Calculations on an ordered monolayer of the amine C8H19N (R-NH2 → RNH2*, R = octyl) on bare WC(0001), ending in W with optB88-vdW on rev-vdW-DF2 geometries (remark: this kind of calculation missed its lab check) yield an optimal packing density among 3.9, 4.55 and 5.47 (lowest energy per molecule) of 3.90 molecules/nm².

Calculations on the reaction Ru(EtCp)(dmpd)(g) + 13/3 HCHO(g) → Ru(s) + 7 C2H2(g) + 13/3 CO(g) + 22/3 H2(g) (dmpd: 2,4-dimethylpentadienyl) with CCSD(T) with measured sublimation enthalpies yield a 298 K reaction enthalpy of 15.33 eV.

Calculations on adsorbed F* on the (111) facet of Rh (Fm-3m) (F adsorption midway between close-packed steps (type B, triangular microfacet), 1-fold coordinated by terrace Rh, F–F spacing 8.0 Å in the step direction, unreconstructed vicinal (332) with 12.3 Å terraces) with DFT (PBEsol) yield a height relative to the unrelaxed terrace of 1.94 Å and a nearest F–Rh separation of 1.94 Å.

With HSE06 ΔSCF on r²SCAN+rVV10 geometries, we obtain for an N atom (in C8H20HfN2; bonded to 2 C and Hf; one of 2 alike) of the adsorbed product of the step O-Hf(NEt2)3* + H → O-Hf(NEt2)2* + HNEt2 (earlier: Hf(NEt2)4 binds at O-H and loses NEt2 as HNEt2) on low-cristobalite SiO2 (101) facet terminated by single silanols at 4.9/nm² (adsorbed at an areal density of 0.61/nm²) (remark: not checked against measurements; the product may have lower forms) a N 1s core-level shift (CLS) vs. N bonded to 2 C and Hf in gas-phase TDEAH of -0.02 eV.

Calculations on a Cu adatom on Ag(110) with transition-state theory on PBEsol with r²SCAN+rVV10's prefactor (remark: the same calculation in r2SCAN+rVV10 missed its lab check on barriers) yield a single-path hopping rate in the second most favourable direction at 25 °C of 1.3e-09 s⁻¹, a single-path hopping rate in the second most favourable direction at 100 °C of 2.6e-05 s⁻¹, a single-path hopping rate in the second most favourable direction at 250 °C of 2.0 s⁻¹ and a single-path hopping rate in the second most favourable direction at 400 °C of 1000 s⁻¹.

Calculations on the O vacancy (VO) in ZnGaInO4 (P2/m) (Ga and Zn ordered in rows, charge +1, spin 1/2, on the O site with 3 In and 1 Zn at a mean 2.12 Å, about Cs symmetry, nucleus: Ga with 5 O at 1.86 to 2.13 Å, 3.59 Å from the atom with the most spin, mean of 2 alike) with DD-PBE0 on HSE06 geometries (remark: this charge is never the stable one; the isotropic part lacks core polarization) yield a ⁶⁹Ga isotropic hyperfine coupling of 49.9 MHz and a ⁶⁹Ga anisotropic hyperfine parameter b (A∥ = a + 2b) of 1.40 MHz.

With HISS, we obtain for W on Hf's site next to interstitial H in monoclinic HfO2 (P21/c) (net spin 1 μB at charge -2 and 0 μB at charge -3) (remark: the host also self-traps holes; such values missed their lab check) a free-to-bound emission linewidth at 0 K (hole capture in charge state -3) of 0.50 eV.

With LAK ΔSCF on r²SCAN geometries, we obtain for a Ti atom (bonded to 3 N at 2.07 to 2.13 Å and 2 O at 2.13 to 2.20 Å; 2.1 Å from the defect's centre; in the electrode's outer plane that the polarization points towards) at an O vacancy (1.5 Å outside the electrode's outer plane that the polarization points towards) in a stack of TiN(111)/o-Hf0.5Zr0.5O2/TiN(111) capacitor with 5.6 excess O atoms/nm² (remark: atoms' shifts narrowly missed their lab check; one small model of the interface; the oxide has a head-to-head domain wall; includes a wider rearrangement of the stack; atoms move off their sites) a Ti 2p chemical shift relative to the same atom in the absence of the defect of -0.25 eV.

With r²SCAN on r²SCAN+rVV10 geometries, we obtain for HfS2 (P-3m1) with Br on 2.08% of the S sites (6.2×10²⁰ cm⁻³) (bulk layered crystal, periodic array of neutral dopants, at the undoped r2SCAN+rVV10 lattice, no spin-orbit coupling) (remark: not checked against measurements) a Fermi level relative to the conduction band minimum in the rigid-band model of the undoped host with the same number of electrons of 0.112 eV and a D(EF) for rigid bands of the pure host at matched electron density of 9.8e+21 per eV per cm³.

With ωB97M-V/SMD//B3LYP-D4, we obtain for H3PO4-assisted hydrolysis of the Si–O bond in SiF3-OZr(OH)3 (zirconium silicate cluster model) in aqueous solution (plus 3 explicit H2O, etchant conc. 1 M, proceeding associatively on a path other than the lowest found) (remark: this method missed its lab check; the metal has fewer neighbors than in many solids, so may react far more easily than its film; the metal may hold too few waters; forms with a further bridge, which can be much lower, were left out) an effective activation Gibbs energy at 25 °C (maximum rise above the lowest preceding minimum, reactants included) of 50.1 kJ mol⁻¹.

Calculations on tetragonal (P4mm) PbTiO3(001) sandwiched between short-circuited Cr(001) electrodes (16 cation planes thick, ending in TiO2 below and PbO above, bcc Cr strained to fit the film, abrupt single-domain model, polarized away from the top interface) with r²SCAN+rVV10 (remark: not checked against measurements; sensitive to the k-mesh; carriers spilled into the film in r2SCAN+rVV10, so barriers and fields reflect a pinned band edge, not the interface) yield a mid-film electric displacement of 89.2 μC/cm2.

Calculations on an O atom (bonded to 3 In and 1 Zn; 3.35 Å from the defect) at an O vacancy (charge +2; the missing O was bonded to 4 In; nearest metals In at 2.1 Å, In at 2.4 Å, In at 2.6 Å, In at 3.1 Å and In at 3.1 Å) in amorphous In-Zn oxide (In:Zn = 5:1) with r2SCAN meta-GGA (remark: such values missed their lab check; a learned potential made the glass) yield an oxygen-17 quadrupolar coupling C_Q of -1.85 MHz and an asymmetry ηQ of the quadrupole coupling tensor of 0.54.

Calculations on the reaction CH3OH* → CH3O* + H* on Mo(110) precovered with 7.1 CO per nm² (1.12 nm² cell) with r²SCAN+rVV10//rev-vdW-DF2 (remark: the same calculation in rev-vdW-DF2 missed its lab check on clean surfaces' barriers; the barrier may be too high, as the path starts above the reactants' lowest state; any barrier to entering the layer is left out) yield an energy of the activated complex relative to the reactant in the gas phase of -0.72 eV.

With r²SCAN molecular dynamics, we obtain for the antimony recoil atom in AlSb (F-43m) (24.8 eV PKA bonded to 4 Al, 144-atom supercell, 0 K, recoil along [-0.08 -1 -0.75], 33° from the direction to a bonded neighbor, impact parameter 0.7 Å relative to the Sb atom 4.3 Å ahead, single trajectory) an excess potential energy over the defect-free crystal at t = 75.66 fs of 11.34 eV, an excess potential energy over the defect-free crystal at t = 116.01 fs of 15.50 eV, an excess potential energy over the defect-free crystal at t = 173.01 fs of 17.73 eV, an excess potential energy over the defect-free crystal at t = 255.8 fs of 18.74 eV, an excess potential energy over the defect-free crystal at t = 382.16 fs of 15.53 eV and an excess potential energy over the defect-free crystal at t = 575.26 fs of 13.35 eV.

Calculations on the recoil ejection of Cu from the surface of (111) surface of copper, initially bare, with 13.7 oxygen atoms added per square nanometer (θ = 0° kick along the outward normal to Cu, anchored by 4 Cu-Cu and 2 Cu-O bonds, 0.93 Å below the highest atom, 0.66 nm² cell, 0 K) with PBEsol on r²SCAN geometries (remark: the same calculation in r2SCAN missed its lab check on differences between elements' cohesive energies; may be of another electronic state than r2SCAN's) yield an E_removal (neutral Cu to infinite separation, unrelaxed) of 5.02 eV.

With r2SCAN meta-GGA, we obtain for Pt on Nb's site in amorphous NbN (mean over sites) (remark: a learned potential made the glass) a Bader charge of Pt of -0.55 e, a Bader volume of Pt of 19.8 Å^3, a Pt magmom of 0 μ_B and a distance between Pt and the closest atom of 2.22 Å.